When Ru6Ta5Zr (P2/m) is calculated with r²SCAN, the ħω_p (intraband, unscreened) is 4.39 eV, the lowest of the three principal unscreened plasma energies is 3.54 eV, the energy of the lowest-lying plasmon is 16.36 eV, the α_s (opaque sample) is 42 %, the light transmittance τ_v of a 10 nm layer is 18 % and the width of the energy range where the principal components of Re ε differ in sign is 0.00 eV.
When PtRhZr2 (Amm2) is calculated with r²SCAN, the R at λ = 450 nm is 51 %, the R at λ = 550 nm is 53 %, the R at λ = 633 nm is 54 % and the R at λ = 650 nm is 54 %.
When LaPdScTe3 (P21/m) is calculated with r2SCAN+rVV10, the EFG tensor eigenvalue V_zz for La is 6.71 ×10²¹ V/m², the EFG asymmetry parameter η at the La site is 0.54, the magnitude of e²qQ/h at the La site is 33.4 MHz, the La NQR frequency ν_NQR (highest line) is 6.95 MHz, the EFG tensor eigenvalue V_zz for Sc is -0.76 ×10²¹ V/m² and the EFG asymmetry parameter η at the Sc site is 0.69.
We ran r2SCAN+rVV10 on PaRb3S6U2 (C2/m) and found that its Pa 6d contribution to N(E_F) in states per eV per Pa atom is 0.24, its Pa 5f contribution to N(E_F) in states per eV per Pa atom is 2.49, its U 6d contribution to N(E_F) in states per eV per U atom is 0.54, its U 5f contribution to N(E_F) in states per eV per U atom is 0.39 and its S 3p contribution to N(E_F) in states per eV per S atom is 0.040.